Compound, Space group, Functional, Calculated electronic band gap [eV]
Tl2ReTcS4, P1, G0W0 with spin-orbit coupling, 1.11
Cs3AsTe4, Pnma, DFT-HSE06, 1.01
K3Ba4AgZr4Nb4O24, P-43m, DFT-r2SCAN, 2.76
NaCoPdO4, Imma, DFT-HSE06, 2.55